Calculated properties

With HSE06@PBE, we obtain for Pb2ZrGeN4 [Cm] (-3% biaxial strain in the (100) plane) a computed direct band gap of 2.806 eV. With r2SCAN meta-GGA, we obtain for Ag5CuSn2 [Pm] (+0.8% biaxial strain in the (001) plane) a volume of 18.2 Å3/atom. With PET-MAD-S 1.6 (machine-learned potential), we obtain for BaFe2PAs [I4mm] a volume of 18.7 Å3/atom. With DFT-LDA, we obtain for Ga3Al2As4Sb [R3m] (biaxially strained by +0.8% in the (0001) plane) an energy difference ΔE with respect to the unstrained lattice of 1.459 meV/atom and an avg. in-plane stress (+ = tension) of 1.219 GPa.